Computed values

When tantalum vanadium selenide (TaV₅Se₄) (Cmmm, no. 65) is calculated with HISS (remark: doubtful: it includes the strain energy of another functional's geometry), the mixing enthalpy with respect to I4/mmm Ta₃Se₂ and I4/mmm V₃Se₂ is -3.462 meV/atom.